First-principles data

* In impurity at the bcc Mo Σ7 (321)[$\bar{1}$11] symmetric tilt GB, solute coverage of one atom per 0.93 nm²: DFT (r2SCAN) (remark: not checked against measurements) solute segregation energy at the as-cleaved fracture surface, no redistribution to more stable sites, relative to a substitutional site in bulk Mo (negative means attraction to the surface) -1.98 eV